{"formula": "NiGaSn", "sg": "F-43m", "case": "(100) surface, no spin", "xc": "r²SCAN", "E_vac − E_F [eV]": 4.34}
{"formula": "cesium tin telluride (Cs2SnTe3)", "sg": "No. 64", "xc": "r2SCAN+rVV10", "volume [A^3/atom]": 42.6}
{"formula": "MnAl30GeO48", "sg": "No. 1", "xc": "r²SCAN", "formation energy per atom [eV atom⁻¹]": -3.11}
{"formula": "LiH2AsO4 (lithium dihydrogen arsenate)", "sg": "No. 12", "xc": "r2SCAN+D4", "theoretical density [g/cm^3]": 3.67, "energy above the convex hull of competing phases [meV atom⁻¹]": 28}